Simulation summary

Q: What does RPBE give for hexagonal TaN (P-6m2) (WC prototype, tensile loading in the [2-1-10] direction at fixed hydrostatic pressure P = 8 GPa, other stresses relaxed, stress and strain referenced to equilibrium at P)?
A: The true stress in tension at 27.5% strain is 60.7 GPa.

Task: estimate the r²SCAN result for cubic AuAl2 (Fm-3m) (CaF2 prototype, tensile axis ∥ [100], all other σ_ij = 0) (remark: past the first instability in r2SCAN).
Answer: true stress in tension at 32.5% strain 20.8 GPa, true stress in tension at 35% strain 21.1 GPa, true stress in tension at 37.5% strain 20.9 GPa and true stress in tension at 40% strain 20.6 GPa

Task: estimate the r²SCAN result for an ordered substitutional alloy with Y occupying 1/2 of the Al sites in AlN (P63mc) (B4 parent lattice, cell formula AlYN2, cell symmetry P3m1, total charge 0, complete (0001) planes of Y, [0001] tensile test under uniaxial stress conditions).
Answer: true stress in tension at 1% strain 1.47 GPa, true stress in tension at 2.5% strain 3.92 GPa, true stress in tension at 5% strain 8.49 GPa, true stress in tension at 7.5% strain 13.4 GPa, true stress in tension at 10% strain 18.1 GPa and true stress in tension at 12.5% strain 22.2 GPa

Q: What does RPBE give for cubic CoSi2 (Fm-3m) (fluorite-type structure, in uniaxial strain normal to (110), lateral lattice held) (remark: past the first instability in r2SCAN)?
A: The true stress in tension at 15% strain is 25.1 GPa, the true stress in tension at 18% strain is 26.6 GPa, the true stress in tension at 21% strain is 27.5 GPa, the true stress in tension at 24% strain is 27.8 GPa, the true stress in tension at 27% strain is 27.7 GPa and the true stress in tension at 30% strain is 27.2 GPa.

Q: What does r²SCAN give for cubic InP (F-43m) (uniaxial strain ⊥ (100), zero transverse strain)?
A: The true stress in tension at 36% strain is 19.4 GPa, the true stress in tension at 39% strain is 19.4 GPa, the true stress in tension at 42% strain is 19.2 GPa and the true stress in tension at 45% strain is 18.9 GPa.

Task: estimate the GGA-PBEsol result for hexagonal Ru (P63/mmc) (uniaxial strain ⊥ (0001), zero transverse strain) (remark: past the first instability in r2SCAN).
Answer: true stress in tension at 9% strain 44.3 GPa, true stress in tension at 12% strain 52.3 GPa, true stress in tension at 15% strain 57.2 GPa, true stress in tension at 18% strain 59.2 GPa, true stress in tension at 21% strain 58.8 GPa and true stress in tension at 24% strain 57.4 GPa

Q: What does RPBE give for Ta (Im-3m) (in uniaxial strain normal to (110), lateral lattice held) (remark: past the first instability in r2SCAN)?
A: The true stress in tension at 9% strain is 18.8 GPa, the true stress in tension at 12% strain is 22.4 GPa, the true stress in tension at 15% strain is 25.4 GPa, the true stress in tension at 18% strain is 27.9 GPa, the true stress in tension at 21% strain is 29.9 GPa and the true stress in tension at 24% strain is 31.3 GPa.

Task: estimate the GGA-PBEsol result for rhombohedral LiNbO3 (R3c) (LiNbO3-type, uniaxial tension along [2-1-13], other stress components relaxed).
Answer: true stress in tension at 1% strain 1.74 GPa, true stress in tension at 2.5% strain 4.16 GPa, true stress in tension at 5% strain 7.51 GPa, true stress in tension at 6.2% strain 8.74 GPa, true stress in tension at 7.5% strain 9.50 GPa and true stress in tension at 8.7% strain 9.80 GPa

Task: estimate the r²SCAN result for rhombohedral Al2O3 (R-3c) (α-Al2O3 structure type, tensile axis ∥ [10-11], other σ_ij = 0).
Answer: true stress in tension at 1% strain 4.08 GPa, true stress in tension at 2.5% strain 9.84 GPa, true stress in tension at 5% strain 18.1 GPa, true stress in tension at 7.5% strain 24.7 GPa, true stress in tension at 10% strain 29.2 GPa and true stress in tension at 12.5% strain 31.7 GPa

Q: What does r²SCAN give for trigonal SiO2 (P3121) (α-quartz phase, tensile loading in the [2-1-13] direction, remaining stresses relaxed to zero) (remark: the indices depend on the axes' setting, which may be turned 180° about c from the usual one)?
A: The true stress in tension at 31.2% strain is 50.4 GPa and the true stress in tension at 31.9% strain is 51.0 GPa.

Q: What does r²SCAN give for cubic Ir (Fm-3m) (under uniaxial tension along [111], all other stress components relaxed) (remark: past the first instability in r2SCAN)?
A: The true stress in tension at 10% strain is 44.3 GPa, the true stress in tension at 12.5% strain is 48.3 GPa, the true stress in tension at 15% strain is 49.8 GPa, the true stress in tension at 17.5% strain is 50.3 GPa, the true stress in tension at 20% strain is 49.8 GPa and the true stress in tension at 22.5% strain is 48.3 GPa.

Q: What does RPBE give for tetragonal TiAl (P4/mmm) (L10 structure, in tension along [001], other stresses relaxed)?
A: The true stress in tension at 1% strain is 1.16 GPa, the true stress in tension at 2.5% strain is 2.90 GPa, the true stress in tension at 5% strain is 5.73 GPa, the true stress in tension at 7.5% strain is 8.40 GPa, the true stress in tension at 10% strain is 10.8 GPa and the true stress in tension at 12.5% strain is 13.4 GPa.

Task: estimate the GGA-PBEsol result for tetragonal MoSi2 (I4/mmm) (C11b structure, [001] tension at a constant hydrostatic pressure of 8 GPa, other stress components relaxed, stress and strain relative to the hydrostatic state) (remark: past the first instability in r2SCAN).
Answer: true stress in tension at 12.5% strain 38.6 GPa, true stress in tension at 15% strain 41.1 GPa, true stress in tension at 17.5% strain 42.3 GPa, true stress in tension at 20% strain 42.7 GPa, true stress in tension at 22.5% strain 42.4 GPa and true stress in tension at 25% strain 41.4 GPa

Task: estimate the r²SCAN result for NiAl (Pm-3m) (in tension along [110], other stresses relaxed) (remark: past the first instability in r2SCAN).
Answer: true stress in tension at 25% strain 27.8 GPa and true stress in tension at 27.5% strain 27.2 GPa

Task: estimate the r²SCAN result for cubic TiN (Fm-3m) (uniaxial strain ⊥ (100), zero transverse strain).
Answer: true stress in tension at 1.2% strain 7.03 GPa, true stress in tension at 3% strain 15.6 GPa and true stress in tension at 6% strain 26.1 GPa

Q: What does GGA-PBEsol give for cubic Al (Fm-3m) ([111] tensile test under a steady hydrostatic tensile preload of 2 GPa, otherwise free to deform, stress and strain zeroed after preloading)?
A: The true stress in tension at 1% strain is 0.82 GPa, the true stress in tension at 2.5% strain is 1.96 GPa, the true stress in tension at 5% strain is 3.65 GPa, the true stress in tension at 7.5% strain is 5.09 GPa, the true stress in tension at 10% strain is 6.31 GPa and the true stress in tension at 12.5% strain is 7.33 GPa.

Q: What does r²SCAN give for cubic NbN (Fm-3m) (under uniaxial tension along [111], all other stress components relaxed) (remark: in r2SCAN the structure is unstable, or nearly so, even before it's strained)?
A: The true stress in tension at 15% strain is 25.5 GPa, the true stress in tension at 17.5% strain is 32.6 GPa, the true stress in tension at 20% strain is 40.5 GPa, the true stress in tension at 22.5% strain is 48.8 GPa, the true stress in tension at 25% strain is 57.1 GPa and the true stress in tension at 27.5% strain is 64.8 GPa.

Q: What does GGA-PBEsol give for hexagonal Ti (P63/mmc) (under uniaxial tension along [0001], all other stress components relaxed) (remark: in r2SCAN the structure is unstable, or nearly so, even before it's strained; sensitive to the electronic smearing)?
A: The true stress in tension at 27.5% strain is 21.0 GPa, the true stress in tension at 30% strain is 22.4 GPa, the true stress in tension at 32.5% strain is 23.5 GPa, the true stress in tension at 35% strain is 24.4 GPa, the true stress in tension at 37.5% strain is 25.1 GPa and the true stress in tension at 40% strain is 25.6 GPa.

Task: estimate the r²SCAN result for TiSi2 (Fddd) (C54 structure, axes b < a < c, in tension along [001], other stresses relaxed) (remark: past the first instability in r2SCAN).
Answer: true stress in tension at 25% strain 30.6 GPa

Task: estimate the RPBE result for cubic GaAs (F-43m) (under uniaxial tension along [110], all other stress components relaxed).
Answer: true stress in tension at 15% strain 9.34 GPa, true stress in tension at 17.5% strain 10.0 GPa, true stress in tension at 20% strain 10.5 GPa, true stress in tension at 22.5% strain 10.7 GPa, true stress in tension at 25% strain 10.9 GPa and true stress in tension at 27.5% strain 10.8 GPa

Q: What does r²SCAN give for GaN (P63mc) (wurtzite structure, in uniaxial strain normal to (10-10), lateral lattice held)?
A: The true stress in tension at 16.2% strain is 37.3 GPa, the true stress in tension at 18% strain is 36.4 GPa and the true stress in tension at 21% strain is 25.4 GPa.

Task: estimate the GGA-PBEsol result for In (I4/mmm) (body-centred tetragonal structure, in tension along [001], other stresses relaxed) (remark: in r2SCAN the structure is unstable, or nearly so, even before it's strained).
Answer: true stress in tension at 30% strain 5.32 GPa, true stress in tension at 32.5% strain 5.49 GPa, true stress in tension at 35% strain 5.60 GPa, true stress in tension at 37.5% strain 5.66 GPa, true stress in tension at 40% strain 5.67 GPa and true stress in tension at 42.5% strain 5.64 GPa

Task: estimate the RPBE result for cubic C (Fd-3m) (under uniaxial tension along [111], all other stress components relaxed).
Answer: true stress in tension at 1% strain 11.0 GPa, true stress in tension at 2.5% strain 26.2 GPa, true stress in tension at 5% strain 47.6 GPa, true stress in tension at 7.5% strain 64.0 GPa, true stress in tension at 10% strain 75.0 GPa and true stress in tension at 12.5% strain 79.1 GPa

Q: What does r²SCAN give for cubic Cu (Fm-3m) (under uniaxial tension along [111], all other stress components relaxed) (remark: past the first instability in r2SCAN)?
A: The true stress in tension at 22.5% strain is 24.1 GPa, the true stress in tension at 25% strain is 23.8 GPa and the true stress in tension at 27.5% strain is 23.4 GPa.

Task: estimate the r²SCAN result for WC (P-6m2) (WC-type structure, in tension along [10-10], other stresses relaxed).
Answer: true stress in tension at 1% strain 6.36 GPa, true stress in tension at 2.5% strain 15.6 GPa, true stress in tension at 5% strain 29.4 GPa, true stress in tension at 7.5% strain 41.9 GPa, true stress in tension at 10% strain 52.7 GPa and true stress in tension at 12.5% strain 61.5 GPa

Task: estimate the RPBE result for RuAl (Pm-3m) (under a constant hydrostatic pressure of 4 GPa, in tension along [100], other stresses relaxed, stress and strain counted from the hydrostatic state).
Answer: true stress in tension at 1% strain 2.16 GPa, true stress in tension at 2.5% strain 5.20 GPa, true stress in tension at 5% strain 9.84 GPa, true stress in tension at 7.5% strain 13.9 GPa, true stress in tension at 10% strain 17.5 GPa and true stress in tension at 12.5% strain 20.4 GPa

Task: estimate the RPBE result for Mo (Im-3m) (in tension along [110], other stresses relaxed) (remark: past the first instability in r2SCAN).
Answer: true stress in tension at 37.5% strain 38.3 GPa

Task: estimate the RPBE result for NbAl3 (I4/mmm) (D022 structure, in tension along [110], other stresses relaxed).
Answer: true stress in tension at 1% strain 2.73 GPa, true stress in tension at 2.5% strain 6.38 GPa, true stress in tension at 5% strain 11.4 GPa, true stress in tension at 7.5% strain 15.4 GPa, true stress in tension at 10% strain 18.4 GPa and true stress in tension at 12.5% strain 20.6 GPa

Q: What does GGA-PBEsol give for cubic RuSi (Pm-3m) (under uniaxial tension along [110], all other stress components relaxed) (remark: past the first instability in r2SCAN)?
A: The true stress in tension at 22.5% strain is 34.4 GPa, the true stress in tension at 25% strain is 34.6 GPa, the true stress in tension at 27.5% strain is 34.4 GPa, the true stress in tension at 30% strain is 33.9 GPa and the true stress in tension at 32.5% strain is 33.2 GPa.

Q: What does r²SCAN give for an ordered substitutional alloy with B occupying 1/8 of the Si sites in Si (Fd-3m) (Si7B (P-43m), uncharged cell, stretched in the [111] direction with all other strains free to relax)?
A: The true stress in tension at 1% strain is 1.54 GPa, the true stress in tension at 2.5% strain is 3.90 GPa, the true stress in tension at 5% strain is 7.37 GPa, the true stress in tension at 7.5% strain is 11.7 GPa, the true stress in tension at 10% strain is 15.6 GPa and the true stress in tension at 12.5% strain is 19.1 GPa.

Q: What does RPBE give for monoclinic HfO2 (P21/c) (baddeleyite lattice, a < b < c, β = 100°, 1D strain perpendicular to the (010) planes, laterally clamped)?
A: The true stress in tension at 1.2% strain is 4.15 GPa, the true stress in tension at 3% strain is 9.60 GPa, the true stress in tension at 4.5% strain is 13.2 GPa, the true stress in tension at 6% strain is 15.0 GPa, the true stress in tension at 6.6% strain is 15.0 GPa and the true stress in tension at 7.5% strain is 14.7 GPa.

Task: estimate the r²SCAN result for hexagonal Si3N4 (P63/m) (β-Si3N4 type, [0001] tension, other stress components relaxed).
Answer: true stress in tension at 15% strain 51.7 GPa, true stress in tension at 17.5% strain 55.3 GPa, true stress in tension at 20% strain 57.8 GPa, true stress in tension at 22.5% strain 58.8 GPa, true stress in tension at 25% strain 58.8 GPa and true stress in tension at 26.2% strain 57.3 GPa